Calculated properties

tetragonal CuAl2AsTe2 (I-4m2, tetragonal); PET-OMat-S (machine-learned potential); bulk modulus K 56 GPa
rhombohedral YMn2Cd (R3m, rhombohedral); GGA-PBEsol (remark: doubtful); bulk modulus K 53 GPa
orthorhombic Ti2VGe6 (C222, orthorhombic); GGA-PBEsol; bulk modulus K 135 GPa
Pd2AuIn (P4/mmm); optPBE-vdW; bulk modulus K 131 GPa
Li2MgZnSb2 (P-4m2); GGA-PBEsol; bulk modulus K 43 GPa
Ta2W2Re (I4mm); GGA-PBEsol; bulk modulus K 289 GPa
monoclinic Ga4AlP2BiSb2 (Cm, monoclinic); PET-MAD-S 1.6 (machine-learned potential); bulk modulus K 57 GPa
Zr2ReRh (P4/mmm); MACE-MPA-0 (machine-learned potential); bulk modulus K 194 GPa
pyrite-type RuS2 (Pa-3); GGA-PBEsol; bulk modulus K 197 GPa
tetragonal Cs2AsOF5 (I4mm, tetragonal); MACE-MPA-0 (machine-learned potential); bulk modulus K 15 GPa
Ti2RhPtSi2 (P-6m2); SevenNet-l3i5 (machine-learned potential) (remark: doubtful: it relaxed to a cell whose proportions differ from the given one's by over 8%); bulk modulus K 176 GPa
rock salt gallium phosphide (Fm-3m, cubic); r²SCAN; bulk modulus K 99 GPa [experimental value: GaP (F-43m): bulk modulus 89.8 GPa (adiabatic, ultrasonic)]
Li2HfP2 (P-3m1); GGA-PBEsol; bulk modulus K 71 GPa
TlPbGaF6 (P3); GGA-PBEsol; bulk modulus K 13 GPa
YSc3Pt4Sb4 (P-43m); LDA; bulk modulus K 129 GPa
TiTaWPt (F-43m); EAM (force field); bulk modulus K 200 GPa
cubic MgLu3O (Pm-3m, cubic); MACE-MPA-0 (machine-learned potential); bulk modulus K 81 GPa
monoclinic ordered CdS0.25Te0.25Se0.5 (Pc, monoclinic); SevenNet-l3i5 (machine-learned potential); bulk modulus K 44 GPa
orthorhombic TiTaAl2 (Cmmm, orthorhombic); GGA-PBEsol; bulk modulus K 144 GPa
CsAgAlF6 (C2); SevenNet-l3i5 (machine-learned potential) (remark: doubtful); bulk modulus K 31 GPa
monoclinic ordered CuGa2AsSe0.5S1.5 (C2, monoclinic); PET-MAD-S 1.6 (machine-learned potential); bulk modulus K 69 GPa
orthorhombic FeMn3PtNi4 (Imm2, orthorhombic); MACE-MPA-0 (machine-learned potential) (remark: not the ground state); bulk modulus K 136 GPa
hexagonal Ir7Ru (P-6m2, hexagonal); r²SCAN; bulk modulus K 373 GPa
tetragonal Ba2HfS2Se2 (I4/mmm, tetragonal); SG4; bulk modulus K 59 GPa
tetragonal CaLa2AlO (P4/mmm, tetragonal); GGA-PBEsol; bulk modulus K 67 GPa
tetragonal Ba2SrCaAg (P4/mmm, tetragonal); GGA-PBEsol; bulk modulus K 17 GPa
tetragonal Ca4AuCu (I422, tetragonal); GGA-PBEsol; bulk modulus K 35 GPa
In5Al2Sb3As4 (R3m); PET-OMAD-S (machine-learned potential); bulk modulus K 50 GPa
trigonal In4Sb2S3 (P-3m1, trigonal); HSE06+D3(BJ); bulk modulus K 51 GPa
orthorhombic TaMo4N5 (Amm2, orthorhombic); GGA-PBEsol; bulk modulus K 374 GPa
SrPtSb2 (Cmmm); HSE; bulk modulus K 58 GPa
Ti2Sn3S7Se3 (P3m1); r²SCAN+D3(BJ); bulk modulus K 37 GPa